Computed values

Task: estimate the r2SCAN+U result for Ni$_2$MnTiO$_6$ in R3.
Answer: maximum local magnetic moment 2.56 μ_B, magnetisation μ$_{0M}$ 0.12 T and energy by which FM order is favored over the best competing order -35 meV per magnetic atom

Q: What does r2SCAN+rVV10 give for Y$_2$MnBBi in Cmmm (remark: the magnetic order is undecided)?
A: The maximum local magnetic moment is 3.75 μ_B, the magnetisation μ$_{0M}$ is 0.00 T, the unsigned degree of spin polarisation at E$_F$ is 1 % and the energy by which FM order is favored over the best competing order is -134 meV per magnetic atom.

Task: estimate the r2SCAN+U result for FeSc$_3$O$_6$ in C2.
Answer: maximum local magnetic moment 4.02 μ_B, magnetisation μ$_{0M}$ 0.00 T and energy by which FM order is favored over the best competing order -57 meV per magnetic atom

Task: estimate the r2SCAN meta-GGA result for Ti$_3$Cr$_3$GaGe$_2$ in Pnma.
Answer: maximum local magnetic moment 2.66 μ_B, magnetisation μ$_{0M}$ 0.00 T, unsigned degree of spin polarisation at E$_F$ 0.00 % and energy by which FM order is favored over the best competing order -251 meV per magnetic atom